Formula & Symmetry & System & Functional & Remark & Result \\
\hline
Au2TiAl & Fm-3m & - & DFT-r2SCAN & - & wavenumber shift per unit pressure of the highest-lying mode 3.8 cm-1/GPa; Grüneisen parameter of the highest-frequency mode 2.64; lowest mode Grüneisen parameter γ$_i$, excluding modes below 50 cm-1 2.64; volumetric elastic modulus 155 GPa \\
MgHgSe$_2$ & R3m, #160 & - & r2SCAN + spin-orbit coupling & The undoped crystal's own electrons and holes change the coefficient by 10 μV/K or more up to 10¹⁸ per cm³ at 600 K and up to 10¹⁹ at 900 K, and the second set's often at heavier doping and lower temperature too. Those values, of which some even have their sign reversed, hang on the gap, and on giving electrons and holes the same relaxation time. r2SCAN usually makes a gap too narrow. HSE06 gives these bands a gap of 1.00 eV & equilibrium electron-hole pair density of the undoped crystal at 300 K 3.8e+13 per cm³; equilibrium electron-hole pair density of the undoped crystal at 600 K 4.2e+16 per cm³; equilibrium electron-hole pair density of the undoped crystal at 900 K 6e+17 per cm³ \\
Ag$_2$Cr$_2$SbS$_6$ & C2/m, #12 & - & DFT-r2SCAN & - & first moment of the normalized silver partial phonon density of states 80 1/cm; first moment of the normalized chromium partial phonon density of states 239 1/cm; first moment of the normalized antimony partial phonon density of states 132 1/cm; first moment of the normalized sulfur partial phonon density of states 261 1/cm \\
orthorhombic lanthanum gallate & - & n-type carriers & HSE06 + spin-orbit coupling & - & Seebeck coefficient at 600 K and a carrier concentration of 1e+18 cm⁻³ -480 μV K⁻¹; Seebeck coefficient at 600 K and a carrier concentration of 1e+19 cm⁻³ -285 μV K⁻¹; Seebeck coefficient at 600 K and a carrier concentration of 1e+20 cm⁻³ -122 μV K⁻¹ \\